compound  symmetry  method  result
tetragonal Cu2PbGeS4  I-42m  r²SCAN  formation energy relative to the convex hull 66 meV/atom; crystal binding energy relative to isolated atoms 3.71 eV per atom; crystal density 5.30 g/cm³; DFT+SOC formation energy -0.387 eV per atom
Zr2FeIr3  R-3m  r²SCAN  ρλ along the worst axis 16.8 ×10⁻¹⁶ Ω m²
hexagonal GaYCa  P63/mmc  r²SCAN  average net Bader charge per Ca atom 1.20 e; average net Bader charge per Y atom 1.34 e; average net Bader charge per Ga atom -2.53 e
orthorhombic BiCu2O6As  Pnma  r2SCAN shifted to the HSE06 gap  zero-frequency electronic refractive index 2.08; ε∞ 4.31; optical constant n at 589 nm 2.14; static electronic birefringence 0.109; birefringence Δn at 589 nm 0.137; Vd 21